Calculated properties

Calculations on LaYNi4As4 (P4/mmm) with r²SCAN yield a mass per unit volume of 7.58 g cm⁻³, a decomposition energy ΔEd (compound minus competing phases) of 52 meV per atom, a cohesive energy Ec of 4.68 eV per atom and a density of states at the Fermi energy of 0.45 per eV per atom. With r2SCAN+rVV10, we obtain for BiIO₇S (#14) a mass per unit volume of 6.08 g cm⁻³, a decomposition energy ΔEd (compound minus competing phases) of 11 meV per atom and a cohesive energy Ec of 3.83 eV per atom. Calculations on TiUPa (#191) with r²SCAN yield a mass per unit volume of 14.48 g cm⁻³, a cohesive energy Ec of 5.53 eV per atom and a density of states at the Fermi energy of 0.828 per eV per atom. Calculations on Sc3ZnAl7Ge (Pmmm) with r²SCAN yield a mass per unit volume of 3.78 g cm⁻³, a decomposition energy ΔEd (compound minus competing phases) of 22 meV per atom, a cohesive energy Ec of 4.01 eV per atom and a density of states at the Fermi energy of 0.33 per eV per atom. Calculations on NiMoB (#62) with r²SCAN yield a mass per unit volume of 8.98 g cm⁻³, a decomposition energy ΔEd (compound minus competing phases) of 15 meV per atom, a cohesive energy Ec of 5.90 eV per atom and a density of states at the Fermi energy of 0.59 per eV per atom. With r2SCAN+U+rVV10, we obtain for MgNiGeO4 (Imma) a mass per unit volume of 5.25 g cm⁻³ and a decomposition energy ΔEd (compound minus competing phases) of -8 meV per atom. With r²SCAN, we obtain for NaLiMg₂AlP₃O₁₂ (#45) a mass per unit volume of 3.35 g cm⁻³, a decomposition energy ΔEd (compound minus competing phases) of 58 meV per atom and a cohesive energy Ec of 5.42 eV per atom. Calculations on Al₂YbBa₂O₆ (#166) with r²SCAN yield a mass per unit volume of 5.76 g cm⁻³, a decomposition energy ΔEd (compound minus competing phases) of 41 meV per atom and a cohesive energy Ec of 5.93 eV per atom. Calculations on RbNaMo2O4 (P63/mmc) with r2SCAN+U yield a mass per unit volume of 5.71 g cm⁻³ and a decomposition energy ΔEd (compound minus competing phases) of 48 meV per atom. With r²SCAN, we obtain for Rb4Pd (P-3m1) a mass per unit volume of 2.19 g cm⁻³, a decomposition energy ΔEd (compound minus competing phases) of 72 meV per atom, a cohesive energy Ec of 1.35 eV per atom and a density of states at the Fermi energy of 0.68 per eV per atom. Calculations on Ga₂Cu₂Ba (#139) with r²SCAN yield a mass per unit volume of 6.21 g cm⁻³, a decomposition energy ΔEd (compound minus competing phases) of 75 meV per atom, a cohesive energy Ec of 3.37 eV per atom and a density of states at the Fermi energy of 0.41 per eV per atom. Calculations on Nb₇BaO₉ (#123) with r²SCAN yield a mass per unit volume of 7.04 g cm⁻³, a decomposition energy ΔEd (compound minus competing phases) of -3 meV per atom, a cohesive energy Ec of 6.79 eV per atom and a density of states at the Fermi energy of 0.21 per eV per atom. With r²SCAN, we obtain for In₃ZnN₄ (#215) a mass per unit volume of 6.60 g cm⁻³, a decomposition energy ΔEd (compound minus competing phases) of 181 meV per atom, a cohesive energy Ec of 3.38 eV per atom and a density of states at the Fermi energy of 0.39 per eV per atom. Calculations on FeCoSi4 (R-3m) with r²SCAN yield a mass per unit volume of 4.96 g cm⁻³, a decomposition energy ΔEd (compound minus competing phases) of 103 meV per atom, a cohesive energy Ec of 4.92 eV per atom and a density of states at the Fermi energy of 0.52 per eV per atom. Calculations on SrTl₂Te₂ (#129) with rev-vdW-DF2 yield a mass per unit volume of 7.08 g cm⁻³ and a decomposition energy ΔEd (compound minus competing phases) of 63 meV per atom. With r2SCAN+rVV10, we obtain for Be₃MgTe₄ (#26) a mass per unit volume of 4.67 g cm⁻³, a decomposition energy ΔEd (compound minus competing phases) of 44 meV per atom and a cohesive energy Ec of 3.48 eV per atom. Calculations on Be₇SiN₆ (#21) with r²SCAN yield a mass per unit volume of 2.93 g cm⁻³, a decomposition energy ΔEd (compound minus competing phases) of 120 meV per atom and a cohesive energy Ec of 5.44 eV per atom. Calculations on CuYO₂ (#58) with r2SCAN+U yield a mass per unit volume of 5.77 g cm⁻³ and a decomposition energy ΔEd (compound minus competing phases) of 144 meV per atom. With r²SCAN, we obtain for AgGa2AsS2 (I-4m2) a mass per unit volume of 4.85 g cm⁻³, a decomposition energy ΔEd (compound minus competing phases) of 43 meV per atom and a cohesive energy Ec of 3.42 eV per atom. Calculations on BaTa2Nb5O9 (P4/mmm) with GGA-PBEsol yield a mass per unit volume of 8.57 g cm⁻³, a decomposition energy ΔEd (compound minus competing phases) of -11 meV per atom and a density of states at the Fermi energy of 0.27 per eV per atom. With r2SCAN+U, we obtain for V₂TiO₇ (#33) a mass per unit volume of 2.81 g cm⁻³ and a decomposition energy ΔEd (compound minus competing phases) of 35 meV per atom. Calculations on SnP₂S₆ (#146) with r2SCAN+rVV10 yield a mass per unit volume of 3.04 g cm⁻³, a decomposition energy ΔEd (compound minus competing phases) of -48 meV per atom and a cohesive energy Ec of 3.60 eV per atom. Calculations on 1T'''-MoS2 (P31m) with r2SCAN+rVV10 yield a mass per unit volume of 4.82 g cm⁻³, a decomposition energy ΔEd (compound minus competing phases) of 191 meV per atom and a cohesive energy Ec of 4.85 eV per atom. In experiments on MoS2 (P63/mmc), the cohesive energy is 5.18 eV per atom. In experiments on MoS2 (molybdenite, P63/mmc), the density is 4.9982 g/cm³ (299 K, X-ray diffraction). With r²SCAN, we obtain for Co₂MoLu₂ (#71) a mass per unit volume of 10.57 g cm⁻³, a decomposition energy ΔEd (compound minus competing phases) of 100 meV per atom, a cohesive energy Ec of 4.82 eV per atom and a density of states at the Fermi energy of 0.74 per eV per atom. Calculations on SnTiGe₂Se₆ (#146) with optB88-vdW yield a mass per unit volume of 5.04 g cm⁻³ and a decomposition energy ΔEd (compound minus competing phases) of 38 meV per atom. Calculations on ZnSrOTe (#160) with rev-vdW-DF2 yield a mass per unit volume of 5.27 g cm⁻³ and a decomposition energy ΔEd (compound minus competing phases) of -30 meV per atom. With r²SCAN, we obtain for TiNbB4 (P6/mmm) a mass per unit volume of 5.75 g cm⁻³, a decomposition energy ΔEd (compound minus competing phases) of -4 meV per atom, a cohesive energy Ec of 6.91 eV per atom and a density of states at the Fermi energy of 0.23 per eV per atom. Calculations on GeSi2As3 (Cmc21) with r2SCAN+rVV10 yield a mass per unit volume of 4.22 g cm⁻³, a decomposition energy ΔEd (compound minus competing phases) of 27 meV per atom and a cohesive energy Ec of 3.88 eV per atom. Calculations on Rh₂GaScO₆ (#146) with r²SCAN yield a mass per unit volume of 6.48 g cm⁻³, a decomposition energy ΔEd (compound minus competing phases) of 79 meV per atom and a cohesive energy Ec of 5.34 eV per atom. With GGA-PBEsol, we obtain for Mo₂V₃Ge₃ (#193) a mass per unit volume of 8.04 g cm⁻³, a decomposition energy ΔEd (compound minus competing phases) of 202 meV per atom and a density of states at the Fermi energy of 0.96 per eV per atom. With r²SCAN, we obtain for MoMg₂N₃ (#63) a mass per unit volume of 4.41 g cm⁻³, a decomposition energy ΔEd (compound minus competing phases) of 134 meV per atom, a cohesive energy Ec of 4.79 eV per atom and a density of states at the Fermi energy of 0.16 per eV per atom. With r²SCAN, we obtain for Pb₃Sb₄O₉ (#146) a mass per unit volume of 6.19 g cm⁻³, a decomposition energy ΔEd (compound minus competing phases) of 95 meV per atom and a cohesive energy Ec of 4.03 eV per atom.